DFT results

We ran MS2 on Lu4Al3GaO12 (No. 146) (remark: doubtful: it includes the strain energy of another functional's geometry) and found that its ΔH_mix relative to LuAlO3 (R32) and LuGaO3 (R32) is -0.641 meV atom⁻¹.